Calculated properties

the gas-phase dissociation PH2Br → PHBr + H | PBE0-D3(BJ)//ωB97X-D3(BJ) (remark: not checked against measurements) | bond dissociation energy at 0 K 3.12 eV
deprotonation of [ReO3(OH)(H2O)] in water to give [ReO4]⁻, H2O and H⁺ | ωB97M-V/C-PCM//B3LYP-D4 with no outer waters and a literature proton hydration energy (remark: the same calculation in ωB97M-V/SMD missed its lab check) | pKa at 25 °C -11.4
bare W(110), ordered monolayer of the alkyne C6H10 (R-C≡CH → RCC* + ½ H2, R = butyl) | rev-vdW-DF2 (remark: this kind of calculation missed its lab check) | packing density with the lowest energy per molecule (out of 3.54, 4.04 and 4.72) 3.54 molecules/nm²
interstitial H in amorphous In-Zn oxide (In:Zn = 5:1), 174-atom sample no. 7 | DD-PBE0 (remark: a learned potential made the glass; the activation energy is too high, to judge by measurements) | long-range migration barrier from the deepest site (charge +1) 1.34 eV